Relaxed structures from a DFT study of SiHCl3 adsorbed on Si-terminated NbSi2(10-12) precovered with 9.1 Cl per nm²

They can include metastable forms and reference structures, such as a clean host or a free molecule. Learned potentials proposed many of the starting structures, and made any amorphous part.

A slab (Cl17HNb27Si61), relaxed in rev-vdW-DF2 with the first 45 atoms held:
106
Lattice="14.3393 0 0 -4.658 10.7008 0 0 0 27.5" pbc="T T F"
Si 10.837 1.617 6
Si 6.56 2.243 6.037
Si -0.275 5.184 6
Si 9.787 5.81 6.037
Si 2.952 8.751 6
Si -1.325 9.377 6.037
Si 13.782 0.504 6.487
Si 2.67 4.071 6.487
Si 5.897 7.638 6.487
Nb 8.364 0.541 6.881
Si 4.105 1.081 6.863
Nb 11.592 4.108 6.881
Si 7.332 4.648 6.863
Nb 0.479 7.674 6.881
Si 10.559 8.215 6.863
Nb 0.284 2.986 7.313
Nb 3.511 6.553 7.313
Nb 6.738 10.12 7.313
Nb 1.702 0.082 7.744
Nb 4.929 3.648 7.744
Nb 8.156 7.215 7.744
Si 9.119 3.031 7.763
Si -1.993 6.598 7.763
Si 1.234 10.165 7.763
Si 12.238 1.901 8.138
Si 1.126 5.468 8.138
Si 4.353 9.035 8.138
Si 6.803 2.023 8.588
Si 2.526 2.649 8.626
Si 10.03 5.59 8.588
Si 5.753 6.216 8.626
Si -1.082 9.157 8.588
Si 8.981 9.783 8.626
Si 9.748 0.911 9.076
Si -1.364 4.478 9.076
Si 1.863 8.045 9.076
Nb 4.331 0.947 9.47
Si 0.071 1.487 9.451
Nb 7.558 4.514 9.47
Si 3.298 5.054 9.451
Nb 10.785 8.081 9.47
Si 6.525 8.621 9.451
Nb 10.589 3.393 9.901
Nb -0.523 6.96 9.901
Nb 2.704 10.526 9.901
Nb 12.002 0.493 10.307
Si 5.087 3.44 10.306
Nb 0.878 4.051 10.305
Si 8.318 7.012 10.319
Nb 4.127 7.618 10.339
Si -2.77 10.567 10.353
Si 8.23 2.285 10.703
Si 11.409 5.865 10.688
Si 0.314 9.404 10.726
Si 2.762 2.439 11.081
Si 1.735 6.665 11.247
Si 9.208 9.562 11.202
Si 4.939 10.224 11.175
Si 12.85 3.056 11.299
Si 5.938 5.99 11.262
Si 5.777 1.346 11.636
Si 8.953 4.912 11.701
Si -2.137 8.491 11.817
Nb 6.791 8.555 11.941
Nb 0.343 1.34 12.035
Nb 3.542 4.885 12
Si -0.846 5.489 12.027
Si 10.433 1.936 12.141
Si 2.481 9.012 12.131
Nb 6.581 3.749 12.389
Nb 9.813 7.343 12.412
Nb 3.344 0.287 12.528
Si 12.058 0.354 12.927
Nb 8.009 0.807 12.943
Nb 11.174 4.452 12.867
Nb 0.115 7.932 12.948
Si 4.504 7.938 12.917
Si 1.228 4.978 13.016
Si 4.344 2.646 13.2
Si 7.435 6.317 13.218
Si -3.713 9.881 13.272
Si 8.839 3.192 13.459
Si 1.006 10.348 13.554
Si 1.974 2.641 13.678
Si -2.241 6.761 13.722
Si 5.414 9.991 13.857
Cl 4.02 6.261 14.197
Si 13.559 1.604 14.285
Cl 9.386 8.63 14.631
Cl 12.754 3.563 14.792
Cl 5.603 3.288 14.875
Cl 0.897 6.074 14.851
Cl -2.169 10.188 14.863
Cl 9.706 4.216 15.114
Cl 7.156 6.309 15.302
Cl 0.799 9.142 15.344
Cl 7.815 0.869 15.382
Cl 2.023 2.901 15.776
Cl -2.252 6.891 15.833
Cl 5.816 9.541 15.858
Cl 13.638 0.83 16.199
H 10.621 1.762 16.663
Si 10.535 2.193 18.069
Cl 11.82 3.757 18.389
Cl 8.629 2.809 18.485
Cl 11.04 0.635 19.291

A slab (Cl17HNb27Si61), relaxed in rev-vdW-DF2 with the first 45 atoms held:
106
Lattice="14.3393 0 0 -4.658 10.7008 0 0 0 27.5" pbc="T T F"
Si 10.837 1.617 6
Si 6.56 2.243 6.037
Si -0.275 5.184 6
Si 9.787 5.81 6.037
Si 2.952 8.751 6
Si -1.325 9.377 6.037
Si 13.782 0.504 6.487
Si 2.67 4.071 6.487
Si 5.897 7.638 6.487
Nb 8.364 0.541 6.881
Si 4.105 1.081 6.863
Nb 11.592 4.108 6.881
Si 7.332 4.648 6.863
Nb 0.479 7.674 6.881
Si 10.559 8.215 6.863
Nb 0.284 2.986 7.313
Nb 3.511 6.553 7.313
Nb 6.738 10.12 7.313
Nb 1.702 0.082 7.744
Nb 4.929 3.648 7.744
Nb 8.156 7.215 7.744
Si 9.119 3.031 7.763
Si -1.993 6.598 7.763
Si 1.234 10.165 7.763
Si 12.238 1.901 8.138
Si 1.126 5.468 8.138
Si 4.353 9.035 8.138
Si 6.803 2.023 8.588
Si 2.526 2.649 8.626
Si 10.03 5.59 8.588
Si 5.753 6.216 8.626
Si -1.082 9.157 8.588
Si 8.981 9.783 8.626
Si 9.748 0.911 9.076
Si -1.364 4.478 9.076
Si 1.863 8.045 9.076
Nb 4.331 0.947 9.47
Si 0.071 1.487 9.451
Nb 7.558 4.514 9.47
Si 3.298 5.054 9.451
Nb 10.785 8.081 9.47
Si 6.525 8.621 9.451
Nb 10.589 3.393 9.901
Nb -0.523 6.96 9.901
Nb 2.704 10.526 9.901
Nb 12.007 0.499 10.347
Si 5.105 3.426 10.322
Nb 0.9 4.04 10.293
Nb 4.13 7.616 10.301
Si 8.36 7.024 10.367
Si -2.777 10.584 10.382
Si 8.222 2.302 10.683
Si 11.416 5.857 10.698
Si 0.329 9.419 10.691
Si 4.94 10.182 11.114
Si 2.751 2.409 11.24
Si 5.96 5.961 11.173
Si 1.736 6.691 11.204
Si 12.81 3.039 11.318
Si 9.145 9.549 11.265
Si 5.74 1.342 11.701
Si 8.928 4.903 11.654
Si -2.19 8.451 11.707
Nb 3.563 4.973 11.963
Nb 6.687 8.498 11.974
Nb 0.353 1.453 12.059
Si 10.372 1.949 12.079
Si -0.802 5.455 12.095
Si 2.585 8.959 12.091
Nb 6.635 3.758 12.409
Nb 3.388 0.144 12.594
Nb 9.843 7.268 12.622
Nb 8.016 0.801 12.77
Nb 11.114 4.488 12.837
Si 1.246 4.667 12.825
Nb 0.087 8.044 12.837
Si 4.394 7.511 12.899
Si 11.639 0.159 13.039
Si 4.314 2.837 13.102
Si 7.379 6.33 13.109
Si -3.707 9.947 13.129
Si 1.139 10.301 13.39
Si 8.93 3.076 13.663
Si -2.039 6.695 13.702
Si 4.974 9.666 13.811
Si 13.125 1.412 14.232
Cl 0.973 3.022 14.196
Si 3.122 5.945 14.259
Cl 6.536 5.096 14.706
Cl 9.723 5.665 14.678
Cl 9.733 8.818 14.744
Cl -1.228 9.331 14.73
Cl 3.701 1.769 14.846
Cl 12.201 3.293 14.861
Cl 1.433 7.171 14.941
Cl 6.774 0.349 15.127
Cl 9.076 2.701 15.743
Cl -1.728 6.427 15.775
Cl 5.255 9.304 15.863
Cl 13.66 0.869 16.175
Cl 3.637 5.325 16.165
Cl 7.818 7.36 17.414
H 7.504 4.501 17.728
Cl 10.207 5.264 18.446
Si 8.196 5.61 18.413
Cl 7.493 5.774 20.326

A slab (Cl17HNb27Si61), relaxed in rev-vdW-DF2 with the first 45 atoms held:
106
Lattice="14.3393 0 0 -4.658 10.7008 0 0 0 27.5" pbc="T T F"
Si 10.837 1.617 6
Si 6.56 2.243 6.037
Si -0.275 5.184 6
Si 9.787 5.81 6.037
Si 2.952 8.751 6
Si -1.325 9.377 6.037
Si 13.782 0.504 6.487
Si 2.67 4.071 6.487
Si 5.897 7.638 6.487
Nb 8.364 0.541 6.881
Si 4.105 1.081 6.863
Nb 11.592 4.108 6.881
Si 7.332 4.648 6.863
Nb 0.479 7.674 6.881
Si 10.559 8.215 6.863
Nb 0.284 2.986 7.313
Nb 3.511 6.553 7.313
Nb 6.738 10.12 7.313
Nb 1.702 0.082 7.744
Nb 4.929 3.648 7.744
Nb 8.156 7.215 7.744
Si 9.119 3.031 7.763
Si -1.993 6.598 7.763
Si 1.234 10.165 7.763
Si 12.238 1.901 8.138
Si 1.126 5.468 8.138
Si 4.353 9.035 8.138
Si 6.803 2.023 8.588
Si 2.526 2.649 8.626
Si 10.03 5.59 8.588
Si 5.753 6.216 8.626
Si -1.082 9.157 8.588
Si 8.981 9.783 8.626
Si 9.748 0.911 9.076
Si -1.364 4.478 9.076
Si 1.863 8.045 9.076
Nb 4.331 0.947 9.47
Si 0.071 1.487 9.451
Nb 7.558 4.514 9.47
Si 3.298 5.054 9.451
Nb 10.785 8.081 9.47
Si 6.525 8.621 9.451
Nb 10.589 3.393 9.901
Nb -0.523 6.96 9.901
Nb 2.704 10.526 9.901
Nb 12.01 0.486 10.302
Si 5.083 3.458 10.304
Si 8.317 7.007 10.328
Nb 4.128 7.614 10.316
Nb 0.876 4.087 10.382
Si -2.781 10.57 10.366
Si 8.224 2.29 10.697
Si 11.432 5.851 10.698
Si 0.325 9.414 10.687
Si 2.785 2.424 11.098
Si 9.175 9.534 11.213
Si 4.948 10.21 11.153
Si 12.822 3.022 11.327
Si 5.939 5.996 11.259
Si 1.705 6.628 11.275
Si 5.737 1.33 11.685
Si 8.934 4.875 11.707
Si -2.13 8.446 11.728
Nb 3.551 4.906 11.961
Si -0.822 5.472 12.045
Nb 6.761 8.54 11.953
Nb 0.381 1.367 12.14
Si 10.421 1.922 12.119
Si 2.473 9.007 12.06
Nb 6.556 3.745 12.39
Nb 9.822 7.313 12.413
Nb 3.366 0.237 12.529
Nb 8.009 0.788 12.83
Si 12.019 0.279 12.916
Nb 11.136 4.415 12.855
Si 4.455 7.947 12.91
Nb 0.12 8.024 12.894
Si 1.303 3.995 12.957
Si 4.267 2.725 13.179
Si 7.416 6.306 13.221
Si -3.704 9.774 13.23
Si 8.813 3.133 13.499
Si 1.025 10.359 13.491
Si -2.177 6.682 13.695
Si 5.307 10.037 13.872
Si 2.091 1.988 14.014
Cl 3.819 6.292 14.154
Si 13.438 1.496 14.344
Cl 9.412 8.548 14.648
Cl 0.715 4.894 14.771
Cl -2.044 9.836 14.81
Cl 12.355 3.274 14.891
Cl 5.564 3.352 14.869
Cl 6.86 0.366 15.14
Cl 9.579 4.379 15.069
Cl 0.882 8.017 15.173
Cl 6.999 6.396 15.281
Cl -2.179 6.63 15.797
Cl 5.59 9.604 15.905
Cl 2.207 2.213 16.065
Cl 13.523 0.674 16.244
H 10.438 1.761 16.618
Cl 7.962 2.553 17.874
Si 9.979 2.183 17.952
Cl 10.961 3.888 18.509
Cl 10.349 0.704 19.31

A slab (Cl17HNb27Si61), relaxed in rev-vdW-DF2 with the first 45 atoms held:
106
Lattice="14.3393 0 0 -4.658 10.7008 0 0 0 27.5" pbc="T T F"
Si 10.837 1.617 6
Si 6.56 2.243 6.037
Si -0.275 5.184 6
Si 9.787 5.81 6.037
Si 2.952 8.751 6
Si -1.325 9.377 6.037
Si 13.782 0.504 6.487
Si 2.67 4.071 6.487
Si 5.897 7.638 6.487
Nb 8.364 0.541 6.881
Si 4.105 1.081 6.863
Nb 11.592 4.108 6.881
Si 7.332 4.648 6.863
Nb 0.479 7.674 6.881
Si 10.559 8.215 6.863
Nb 0.284 2.986 7.313
Nb 3.511 6.553 7.313
Nb 6.738 10.12 7.313
Nb 1.702 0.082 7.744
Nb 4.929 3.648 7.744
Nb 8.156 7.215 7.744
Si 9.119 3.031 7.763
Si -1.993 6.598 7.763
Si 1.234 10.165 7.763
Si 12.238 1.901 8.138
Si 1.126 5.468 8.138
Si 4.353 9.035 8.138
Si 6.803 2.023 8.588
Si 2.526 2.649 8.626
Si 10.03 5.59 8.588
Si 5.754 6.216 8.626
Si -1.082 9.157 8.588
Si 8.981 9.783 8.626
Si 9.748 0.911 9.076
Si -1.364 4.478 9.076
Si 1.863 8.045 9.076
Nb 4.331 0.947 9.47
Si 0.071 1.487 9.451
Nb 7.558 4.514 9.47
Si 3.298 5.054 9.451
Nb 10.785 8.081 9.47
Si 6.526 8.621 9.451
Nb 10.59 3.393 9.901
Nb -0.523 6.96 9.901
Nb 2.704 10.526 9.901
Nb 12.005 0.491 10.278
Nb 0.888 4.079 10.305
Si 8.329 7.002 10.321
Nb 4.13 7.596 10.287
Si -2.778 10.592 10.344
Si 5.093 3.45 10.368
Si 8.223 2.282 10.679
Si 11.414 5.846 10.724
Si 0.313 9.422 10.697
Si 12.867 3.13 11.233
Si 5.991 5.971 11.226
Si 1.72 6.652 11.213
Si 9.196 9.552 11.197
Si 4.951 10.218 11.224
Si 2.61 2.455 11.318
Si 5.713 1.326 11.683
Si 8.999 4.936 11.71
Si -2.149 8.495 11.663
Nb 0.224 1.358 12.046
Nb 3.551 5.003 11.992
Si -0.781 5.455 12.021
Nb 6.766 8.521 11.973
Si 10.487 1.827 12.083
Si 2.472 9.028 12.113
Nb 3.403 0.188 12.436
Nb 9.835 7.372 12.423
Nb 6.599 3.725 12.56
Si 12.263 0.229 12.809
Nb 7.953 0.894 12.813
Nb 0.036 7.963 12.837
Si 4.435 7.989 12.837
Nb 11.24 4.402 13.004
Si 4.182 2.767 13.088
Si 7.54 6.395 13.114
Si -3.672 9.906 13.132
Si 1.261 5.005 13.193
Si 8.974 3.15 13.332
Si -2.234 6.848 13.621
Si 1.119 10.198 13.666
Si 12.585 2.284 13.885
Si 0.716 2.93 14.045
Cl 4.019 6.352 14.16
Si 6.173 9.327 14.249
Cl 3.495 1.463 14.743
Cl 6.723 2.197 14.711
Cl 9.68 8.774 14.727
Cl 6.836 5.338 14.814
Cl 1.065 6.582 14.803
Cl 4.607 10.682 14.909
Cl -1.483 8.442 15.003
Cl 9.736 3.848 15.17
Cl -1.927 5.321 15.227
Cl 1.377 9.952 15.757
Cl 12.287 1.612 15.887
Cl 0.932 2.989 16.117
Cl 6.632 8.623 16.135
Cl 4.289 4.327 17.064
H 5.196 1.608 17.505
Si 5.345 2.932 18.138
Cl 7.319 3.471 18.171
Cl 4.621 2.881 20.046

A slab (Cl14Nb27Si60), relaxed in rev-vdW-DF2 with the first 45 atoms held:
101
Lattice="14.3393 0 0 -4.658 10.7008 0 0 0 27.5" pbc="T T F"
Si 10.837 1.617 6
Si 6.56 2.243 6.037
Si -0.275 5.184 6
Si 9.787 5.81 6.037
Si 2.952 8.751 6
Si -1.325 9.377 6.037
Si 13.782 0.504 6.487
Si 2.67 4.071 6.487
Si 5.897 7.638 6.487
Nb 8.364 0.541 6.881
Si 4.105 1.081 6.863
Nb 11.592 4.108 6.881
Si 7.332 4.648 6.863
Nb 0.479 7.674 6.881
Si 10.559 8.215 6.863
Nb 0.284 2.986 7.313
Nb 3.511 6.553 7.313
Nb 6.738 10.12 7.313
Nb 1.702 0.082 7.744
Nb 4.929 3.648 7.744
Nb 8.156 7.215 7.744
Si 9.119 3.031 7.763
Si -1.993 6.598 7.763
Si 1.234 10.165 7.763
Si 12.238 1.901 8.138
Si 1.126 5.468 8.138
Si 4.353 9.035 8.138
Si 6.803 2.023 8.588
Si 2.526 2.649 8.626
Si 10.03 5.59 8.588
Si 5.753 6.216 8.626
Si -1.082 9.157 8.588
Si 8.981 9.783 8.626
Si 9.748 0.911 9.076
Si -1.364 4.478 9.076
Si 1.863 8.045 9.076
Nb 4.331 0.947 9.47
Si 0.071 1.487 9.451
Nb 7.558 4.514 9.47
Si 3.298 5.054 9.451
Nb 10.785 8.081 9.47
Si 6.525 8.621 9.451
Nb 10.589 3.393 9.901
Nb -0.523 6.96 9.901
Nb 2.704 10.526 9.901
Nb 12.002 0.493 10.306
Si 5.087 3.44 10.306
Nb 0.878 4.051 10.306
Si 8.317 7.011 10.32
Nb 4.127 7.619 10.341
Si -2.77 10.566 10.353
Si 8.23 2.284 10.702
Si 11.408 5.864 10.689
Si 0.313 9.405 10.725
Si 2.761 2.439 11.079
Si 1.736 6.667 11.246
Si 9.208 9.562 11.201
Si 4.94 10.224 11.174
Si 12.85 3.057 11.3
Si 5.937 5.99 11.262
Si 5.778 1.346 11.635
Si 8.955 4.911 11.705
Si -2.139 8.491 11.817
Nb 6.792 8.555 11.941
Nb 0.341 1.34 12.035
Nb 3.541 4.885 12
Si -0.846 5.49 12.027
Si 10.433 1.934 12.14
Si 2.479 9.011 12.131
Nb 6.582 3.748 12.388
Nb 9.813 7.342 12.412
Nb 3.345 0.286 12.526
Si 12.066 0.357 12.92
Nb 8.008 0.807 12.941
Nb 11.175 4.449 12.872
Nb 0.113 7.933 12.946
Si 4.505 7.95 12.923
Si 1.229 4.992 13.015
Si 4.343 2.644 13.198
Si 7.437 6.315 13.216
Si -3.712 9.884 13.272
Si 8.839 3.186 13.462
Si 1.007 10.349 13.553
Si 1.974 2.646 13.67
Si -2.244 6.76 13.722
Si 5.424 10.003 13.86
Cl 4.025 6.265 14.195
Si 13.563 1.612 14.285
Cl 9.386 8.633 14.63
Cl 12.766 3.574 14.797
Cl 5.6 3.291 14.872
Cl 0.902 6.085 14.852
Cl -2.168 10.191 14.863
Cl 9.713 4.159 15.137
Cl 7.168 6.307 15.301
Cl 0.801 9.153 15.348
Cl 7.823 0.883 15.38
Cl 2.026 2.905 15.77
Cl -2.25 6.898 15.834
Cl 5.834 9.586 15.863
Cl 13.627 0.837 16.196
